First-principles data

Cu5Au4 [I4/mmm, No. 139], substitutional Zn on the Cu site (next to 6 Au and 6 Cu), substitution level 1/15 by DFT-PBEsol -> lattice parameter a 8.088 Å, cell length c 3.845 Å, avg. dopant–NN distance (12 neighbors) 2.694 Å, relative change in volume per atom 0.472 %
RbSe [P31m, No. 157] by evGW0@r2SCAN -> calculated widest DOS gap near the Fermi level E_F 3.148 eV, calculated E_LUMO − E_HOMO 3.148 eV
RaLi2GeSe4 [I-42m, No. 121], (100) surface, film 3.5 angstroms in thickness by MS0 -> calculated electronic band gap 2.2 eV
InCu4Au4 [I4/m, No. 87], (100) surface, film 8.0 angstroms in thickness by DFT-r2SCAN (remark: doubtful) -> DOS near E_F (about ±0.2 eV) 0.291 states/eV per atom
AlPt8, thin (100)-oriented layer, slab thickness ca. 8 Å, Miller indices {110} in the underlying cubic lattice, Ni substitution at the outermost Pt positions by PBEsol+DMFT -> max. long-lived d moment (PM state) 0.811 Bohr magnetons, instantaneous d-shell moment (maximum over sites) 1.059 Bohr magnetons, ratio of the quasiparticle effective mass to the band mass 2.662
Au6Pd [P4/mmm, No. 123], neutral missing Pd atom, 28-atom supercell, Au-rich conditions by DFT-HSE06 (remark: doubtful: it includes the strain energy of another functional's geometry) -> E_f 1.2 eV
Pt4TiS3Se7 [P3m1, No. 156], neutral missing Se atom (site 1 of 7), 45-site supercell, all Δμ = 0 relative to the elemental phases by N12 (remark: doubtful: it includes the strain energy of another functional's geometry) -> E_f 1.5 eV
ScYSe2 [P-3m1, No. 164] by DFT-PBEsol -> formation energy -1.7 eV/atom